{"compound": "hexagonal Sb1 Sc1", "space_group": "P63/mmc", "method": "r2SCAN", "phonon-limited basal-plane resistivity at 300 K [μΩ·cm]": 19.47, "300 K lattice-scattering resistivity along c [μΩ·cm]": 31.27, "total EPC strength λ": 0.084, "electronic MFP λe (T = 300 K) [nm]": 27.23}
{"compound": "rhombohedral Cd3 Hg1 S3 Te1", "space_group": "R3m", "method": "HISS", "theoretical bandgap [eV]": 0.5}